The reaction O-H* + AlMe3 → O-AlMe2* + CH4 (first ligand exchange) on SiO2 (amorphous, OH coverage 4.1 nm⁻²) (in-plane supercell area of 1.45 nm²) was studied in HSE06-D3(BJ)//r2SCAN+rVV10 with a ωB97M-V cluster correction (remark: not checked against measurements; one patch of a glass that a learned potential made), where its pre-reaction adsorption energy (negative = energetically favorable) equals -1.11 eV, its final-state energy with the by-product desorbed, referenced to the isolated reactants equals -2.46 eV, its reaction energy from isolated reactants to adsorbed products (before desorption) equals -2.57 eV and its desorption energy of the gas-phase product equals 0.11 eV.

Within hybrid DFT (HSE06), a defect pair of a native O interstitial and a native O interstitial in monoclinic HfO2 (charge +1, spin 1/2, about C1 symmetry, nucleus: Hf with 8 O at 2.08 to 2.26 Å, 2.21 Å from the atom with the most spin) is found to have a net spin within the atom's Voronoi cell of -0.011 electrons, a p-orbital spin population in the atom's PAW sphere of -0.001 electrons and a Nd↑ − Nd↓ in the atom's PAW sphere of -0.011 electrons.

Within B2GP-PLYP-D3(BJ)//ωB97X-D3(BJ), the gas-phase dissociation AlCl2(NiPr2) → AlCl2 + NiPr2 (remark: not checked against measurements) is found to have a bond dissociation energy D_0 of 3.97 eV.

Within RPBE ΔSCF on r2SCAN+rVV10 geometries, a C atom (bonded to 3 H and C) of intact adsorbed EtOH on Cu(100) (clean surface) (surface concentration Γ = 0.99 nm⁻²) (remark: not checked against measurements; the hole is probably overscreened in this small cell) is found to have a core-level C 1s binding-energy shift (relative to C bonded to 3 H and C in gaseous EtOH, after adding the adsorbate-free surface's work function) of -1.27 eV.

A zirconium–oxygen divacancy in monoclinic HfZrO4 (space group Pc) (polar orthorhombic phase, Hf and Zr in alternate (001) planes, charge -1, spin 1/2, on the O site with 1 Hf and 2 Zr at a mean 2.11 Å, about C1 symmetry, nucleus: Zr with 7 O at 2.07 to 2.27 Å, 3.79 Å from the atom with the most spin) was studied in hybrid DFT (HSE06) (remark: this charge is never the stable one), where its quadrupolar coupling constant of ⁹¹Zr equals 16.3 MHz, its quadrupole asymmetry parameter equals 0.79, its net spin within the atom's Voronoi cell equals 0.004 electrons and its Nd↑ − Nd↓ in the atom's PAW sphere equals 0.002 electrons.

An O atom (bonded to 3 In and 1 Ga; 3.01 Å from the defect) at an O vacancy holding one H (charge -1; as H on metal; the missing O was bonded to 2 In and 1 Ga; nearest metals Zn at 1.5 Å, In at 1.9 Å, Zn at 2.1 Å, Zn at 2.6 Å and Ga at 3.0 Å) in amorphous InGaZnO4 quenched at 270 K/ps was studied in LAK on r2SCAN geometries (remark: such values missed their lab check; a learned potential made the glass; metals trap two of the electrons, and in HSE06 such forms are almost never as stable as charge +1; includes a lasting rearrangement of the glass), where its ¹⁷O NMR quadrupolar coupling parameter C_Q equals 1.97 MHz.

Within r2SCAN ΔSCF on r2SCAN+rVV10 geometries, an N atom (in C10H24MoN3; bonded to C and Mo; one of 2 alike) of the adsorbed product of the step N-H* + Mo(NtBu)2(NMe2)2 → N-Mo(NtBu)2(NMe2)* + HNMe2 on NH2/NH-terminated β-Si3N4(0001) with 6.0 NH2 nm⁻² and 6.0 NH nm⁻² (surface concentration Γ = 0.67 nm⁻²) (remark: not checked against measurements; the product may have lower forms) is found to have a core-level N 1s binding-energy shift (relative to N bonded to C and Mo in gaseous Mo(NtBu)2(NMe2)2) of -0.77 eV, an initial-state part of the N 1s shift (relative to N bonded to C and Mo in gaseous Mo(NtBu)2(NMe2)2) of 0.00 eV and a final-state (screening) part of the N 1s shift (relative to N bonded to C and Mo in gaseous Mo(NtBu)2(NMe2)2) of -0.77 eV.

cubic Li3Pd (space group Fm-3m) (r2SCAN-optimized geometry) was studied in r2SCAN + Boltzmann transport with a constant mean free path (remark: this method missed its lab check), where its normal Hall coefficient at 295 K (low field, negative for n-type conduction) equals 2.68 ×10⁻¹⁰ m³/C.

A defect pair of substitutional Mg on the Zr site and substitutional C on the O site in monoclinic ZrO2 (space group P2_1/c) (charge state +2, 3-fold coordinated O site, C1 symmetry) was studied in HSE06 at r2SCAN's lattice, where its ⟨d(C–O)⟩ over 2 O neighbors of the defect C equals 1.308 Å.

Within a collision-limit estimate on PBE0-D3(BJ) with Lindemann falloff, the gas-phase reaction RhCp(CO)2 → RhCp(CO) + CO (remark: not checked against measurements; a ground state's spin is unsure) is found to have a log10 of the upper-bound rate coefficient in s⁻¹ (300 °C, 100 Pa N2 buffer gas) of -3.7.

Within RPBE, the bcc Mo(110) / B20 PdAl(001) junction (listed from the bottom up, matched at 20:6 surface cells, strained by up to 0.9%, each crystal's close-packed rows turned from the last one's by 5°) (remark: the same calculation in r2SCAN missed its lab check; an idealized interface) is found to have a work of adhesion between the lower Mo and the upper PdAl of 2.37 J/m².

tetragonal SrAu3Ge (space group P4/nmm) (r2SCAN-optimized geometry) was studied in r2SCAN+SOC, where its resistivity–mean free path product for transport along a, constant-λ approximation equals 17.7 ×10⁻¹⁶ Ω m², its c-axis ρ₀λ figure of merit in the constant-mean-free-path approximation equals 12.8 ×10⁻¹⁶ Ω m² and its resistivity scaling figure of merit ρλ (constant-λ approximation, from orientation-averaged σ) equals 15.7 ×10⁻¹⁶ Ω m².

P at the Σ11 (113)[1-10] symmetric tilt grain boundary in fcc Rh (one solute atom per 0.84 nm²) was studied in RPBE (remark: the same calculation in r2SCAN missed its lab check), where its E_seg at the most favorable segregation site, relative to a substitutional site in bulk Rh (negative if bound) equals -0.85 eV.

a two-atom system of uncharged Ca and Ru in free space (zero of energy at infinitely separated atoms, lowest electronic state obtained) was studied in scalar-relativistic r2SCAN (remark: not checked against measurements), where its E_int at R = 0.6 Å equals 883.4 eV, its E_int at R = 0.7 Å equals 522.9 eV, its E_int at R = 0.8 Å equals 303.0 eV, its E_int at R = 0.9 Å equals 178.2 eV, its E_int at R = 1 Å equals 107.4 eV and its E_int at R = 1.1 Å equals 65.61 eV.

Within DFT (r2SCAN), a Ga vacancy near the interface of Al2O3 on GaN(0001) (3.4 Å into the GaN from interface 1, the Ga face, (0001), of GaN against Al2O3, at a site bonded to 4 N, Fermi level at the VBM of GaN, against α-Ga) (remark: one site in one model; the defect moves or rebonds away from this site; includes a wider rearrangement of the stack; not checked against measurements) is found to have a defect formation energy in charge state +1 of 7.07 eV.

the reaction Si(CH3)2(N(CH3)2)* → Si(CH3)(N(CH3)2)* + CH3* on Mo(110) was studied in optB88-vdW//rev-vdW-DF2 (remark: the same calculation in rev-vdW-DF2 missed its lab check), where its activation energy from the adsorbed reactant equals 0.61 eV.

Within r2SCAN+rVV10, the reaction Et2S → C2H5S* + C2H5* (Et2S = diethyl sulfide) on bare Ru(0001) slab (A = 1.01 nm² per cell) is found to have an atoms-in-molecules (AIM) charge of the reacting Ru atom at the transition state of 0.09 e, an atoms-in-molecules (AIM) charge of the reacting S atom at the transition state of -0.25 e and an atoms-in-molecules (AIM) charge of the reacting C atom at the transition state of -0.16 e.

One H2O molecule in a-Al3O3N (static, min.-energy site, 1 cell, d(center–nearest atom) = 1.6 Å in pristine glass, min. contact d(H···O) = 1.52 Å) was studied in r2SCAN+rVV10 (remark: a learned potential made the glass; bonds of the glass change; for the intact gas, which may also react with the glass), where its molecular Bader charge equals -0.13 e, its longest intramolecular bond length equals 1.014 Å, its Δr_max of the host atoms equals 0.98 Å and its strain energy of the glass network equals 1.43 eV.

Within LAK on r2SCAN geometries, an In atom (bonded to 5 O at 2.08 to 2.26 Å) in amorphous In-Ga-Zn oxide (In:Ga:Zn = 1:3:2) (defect-free, quenched sample 1) (remark: such values missed their lab check, which had only other elements; a learned potential made the glass) is found to have a ¹¹⁵In C_Q of -277 MHz.

an interstitial Bi solute atom in organically modified silicate glass (SiCOH) with two methyl groups to every three Si (defect charge +2, EF at mid-gap, mean over cells (lowest-energy site in each)) was studied in r2SCAN+rVV10 on r2SCAN geometries (remark: not checked against measurements; the glass is a bond-switching model), where its solution energy referenced to bulk Bi equals 4.86 eV and its solution energy with a gas-phase Bi atom as reference equals 2.32 eV.

AlH(CH3)Cl* → AlHCl* + CH3* on Al-terminated Al3Ti(110) was studied in harmonic transition-state theory on optB88-vdW//rev-vdW-DF2 (remark: the same calculation in rev-vdW-DF2 missed its lab check on barriers; the saddle is mainly another motion than the bond's breaking), where its log10 k_fwd (s⁻¹) at 200 °C equals 7.0, its log10 k_fwd (s⁻¹) at 300 °C equals 8.0, its log10 k_fwd (s⁻¹) at 400 °C equals 8.7, its 300 °C reverse rate constant per site at unit coverages, log10(k/s⁻¹) equals 11.1 and its log10 of the reactive sticking coefficient at 300 °C equals 0.0.

Within RPA@PBEsol//r2SCAN+rVV10, HfCl4 adsorbed on bare Ge(100), with buckled dimers (p(2×2)) (coverage 0.78 per nm², intact) (remark: not checked against measurements) is found to have an E_ads (negative for stable adsorption) of -1.05 eV.

An Al interstitial in zinc blende BN (defect charge +3, carrier-phonon scattering not included) was studied in r2SCAN + T-matrix and Boltzmann transport (remark: this method missed its lab check on dopants that give free carriers; the defect's scattering is probably a little low), where its κph (T = 300 K, n_def = 1 × 10¹⁷ cm⁻³) equals 811 W/mK, its 300 K lattice thermal conductivity at a defect density of 1E18 cm-3 equals 779 W/mK, its kL (300 K, defect conc. 1e19 cm⁻³) equals 598 W/mK, its κph (T = 300 K, N_def = 1 × 10²⁰ cm⁻³) equals 288 W/mK and its κ_lat(300 K) at a defect concentration of 1×10²¹ cm⁻³ equals 110 W/mK.

gaseous SnO(OH)⁺ (singlet, rearranged, cation of: hydroxooxotin) was studied in ωB97X-D3(BJ), where its q_Hirshfeld(Sn) equals 1.03 e.

An O atom (bonded to 2 Si at 1.62 Å with an angle of 160°; 4.9 Å from the defect's centre; 5.3 Å into the amorphous SiO2 from the interface) at an O vacancy (charge 0; 3.3 Å into the amorphous SiO2 from the interface) in a stack of orthorhombic Hf0.5Zr0.5O2(100)/amorphous SiO2 stack was studied in HSE06 ΔSCF (remark: atoms' shifts narrowly missed their lab check; one small model of the interface; the alloy is an ordered stand-in; includes this model's interface dipole), where its core-level O 1s binding-energy shift (relative to the mean line inside the orthorhombic Hf0.5Zr0.5O2 without the defect) equals 1.98 eV.

Within DFT (PBEsol), LaLuO3 perovskite ((001) epilayer, 0% equibiaxial strain, Pnma, pseudocubic axes chosen so that a ≤ b) (remark: the same calculation in PBEsol on the r2SCAN+rVV10 structure missed its lab check) is found to have an ε∞,aa of 4.71, a clamped-ion permittivity along the b axis of 4.50 and an optical dielectric constant along the c axis of 4.71.

Within optB88-vdW//rev-vdW-DF2, AlH(CH3O)* → AlH* + CH3O* on Al-terminated Al3Ta(110) (remark: this method puts whole depositions too far uphill) is found to have a reaction energy E_rxn, non-interacting separate adsorbates of 0.63 eV.

Within rev-vdW-DF2, HMe-amd adsorbed on Al/Rh-terminated RhAl(110) (HMe-amd: N,N'-dimethylacetamidine) (remark: this method missed its lab check) is found to have an adsorption energy (negative values indicate binding) of -1.38 eV and a formation energy relative to CH4(g), NH3(g) and H2(g) of 3.16 eV.

Within rev-vdW-DF2, the reaction SiN(CH3)2* → N(CH3)2* + Si* on Si-terminated NiSi2(111) is found to have a N-Si bond length in the transition state (breaking bond) of 2.68 Å, an imaginary frequency of the transition state (magnitude, rigid slab) of 127 1/cm, a net Bader charge of the adsorbate at the transition state of -0.37 e and a zero-point energy contribution to the forward activation barrier of -0.03 eV.

H3PO4 attack on cluster-modeled low-k organosilicate (Si(OH)3-CH3) in water with Si-C bond rupture (dissociative reaction path, 1 M etchant, 3 added explicit waters) was studied in ωB97M-V/C-PCM//B3LYP-D4 (remark: this method missed its lab check; the change with temperature is unreliable), where its lg(k/s⁻¹) per bond from Eyring theory at 80 °C and c(etchant) = 1 mol/L equals -14.4 and its lg(k/s⁻¹) per bond from Eyring theory at 160 °C and c(etchant) = 1 mol/L equals -11.3.

Within HSE06-D3(BJ)//r2SCAN+rVV10 with a ωB97M-V cluster correction, the reaction SiH2CH3* + H* → SiH2* + CH4(g) (elimination from an adsorbed fragment; the group's CH3 leaves with the other site's H) at two bonded surface atoms (Si-SiH2CH3 and Si-H) on H-terminated Si(110) (except at the reaction site) (in-plane supercell area of 1.25 nm²) (remark: not checked against measurements; other bonds change too; the path's product lies well above the lowest) is found to have a reaction energy to the separated products of 2.61 eV and a desorption energy of the gas-phase product of 0.14 eV.

Within RPBE, a H interstitial in 2H-MoS2 (space group P6_3/mmc) (2H, expt. lattice, q = +1, defect point group C_3v) is found to have a length of the defect's H-S bond of 1.372 Å.